PBEsol run on copper oxide (Cu₄O₃) (I4₁/amd) finished: modulus of rigidity = 19 GPa, Young modulus = 54 GPa
r2SCAN+rVV10 run on K2Sn2Se5 (C2/c) finished: modulus of rigidity = 13 GPa, Young modulus = 33 GPa
r2SCAN run on yttrium zirconium nitride (YZr₄N₄) (C2/m) finished: modulus of rigidity = 119 GPa, Young modulus = 297 GPa
r2SCAN run on La-Ni-Zn compound La₂Ni₄Zn₅ (Fmmm) finished: modulus of rigidity = 36 GPa, Young modulus = 97 GPa
r2SCAN run on zirconium vanadium carbide (Zr₃V₃C) (Fd-3m) finished: modulus of rigidity = 53 GPa, Young modulus = 137 GPa
r2SCAN+rVV10 run on Ga₂SiS (I-42d) finished: modulus of rigidity = 41 GPa, Young modulus = 103 GPa
r2SCAN run on GdNi4Cd (F-43m) finished: modulus of rigidity = 65 GPa, Young modulus = 168 GPa
r2SCAN+rVV10 run on C₆H₆O₈N₄ (P2₁/c) finished: modulus of rigidity = 6 GPa, Young modulus = 17 GPa